DFT results

Within DFT-PBEsol, WAlSe2S2 [Cmmm] (remark: doubtful: the cell and its end members may not have kept one structure) is found to have an E_mix (ref. WAlS4 and WAlSe4, both Cmmm) of -23.90 meV atom⁻¹.